First-principles data

Zn on Cu's site in Ca2CuZn2P3 (P63/mmc) (in the growth that favours it most) was studied in r2SCAN with HSE06 band edges, where its formation energy with the Fermi level at midgap equals 0.58 eV.

Gallium-site silicon in rhombohedral gallium fluoride (in the growth environment that most promotes this defect) was studied in r2SCAN with HSE06 band edges (remark: further charges may be stable), where its formation energy with the Fermi level at midgap equals -1.54 eV.

Within r2SCAN+rVV10 with HSE06 band edges, magnesium-site aluminum in MgCdTe₂ (Pmc2₁) (in the growth environment that most promotes this defect) (remark: further charges may be stable) is found to have a formation energy with the Fermi level at midgap of 0.03 eV.

Within r2SCAN+rVV10 with HSE06 band edges, oxygen-site sulfur in tin monoxide (Pmn2₁) (in the growth environment that most promotes this defect) is found to have a formation energy with the Fermi level at midgap of 0.51 eV.

Within r2SCAN with HSE06 band edges, an oxygen-on-bromine antisite defect in Ba₂(BO₃)Br (P-3m1) (in the growth environment that most promotes this defect) is found to have a formation energy with the Fermi level at midgap of 0.40 eV.

K on Ba's site in Ba2Sn (Pnma) (site 4c at 0.02 0.25 0.18, in the growth that favours it most) was studied in r2SCAN with HSE06 band edges, where its formation energy with the Fermi level at midgap equals 0.28 eV.

Within r2SCAN with HSE06 band edges, a scandium-on-lithium antisite defect in lithium scandate (I4₁/amd) (in the growth environment that most promotes this defect) (remark: further charges may be stable) is found to have a formation energy with the Fermi level at midgap of -2.91 eV.

Within r2SCAN+rVV10 with HSE06 band edges, Ti on Hf's site in 1T-HfS2 (P-3m1) (in the growth that favours it most) is found to have a formation energy with the Fermi level at midgap of 0.25 eV.

A bismuth-site vacancy in sillenite-type Bi₁₂GeO₂₀ (in the growth environment that most promotes this defect) was studied in r2SCAN with HSE06 band edges (remark: further charges may be stable), where its formation energy with the Fermi level at midgap equals 2.10 eV.

Within r2SCAN+rVV10 with HSE06 band edges, a selenium-site vacancy in Ge₄Se₉ (Pca2₁) (Wyckoff position 4a at (0.15, 0.3, 0.09), chemical potentials most favourable to the defect) (remark: further charges may be stable) is found to have a formation energy with the Fermi level at midgap of 1.20 eV.

Strontium-site terbium in Sr₉Cu₂Zn₄O₁₄ (C2/m) (4i site at (0.19, 0, 0.73), under the growth conditions most favorable for the defect) was studied in r2SCAN with HSE06 band edges, where its formation energy with the Fermi level at midgap equals 0.53 eV.

O vacancy in BaSrTi2O6 (I4mm) (site 4b at 0 0.5 0.01, in the growth that favours it most) was studied in r2SCAN with HSE06 band edges (remark: further charges may be stable; By its imaginary polar vibration the perfect crystal would distort at 0 K, and these numbers are for the undistorted form), where its formation energy with the Fermi level at midgap equals -2.89 eV.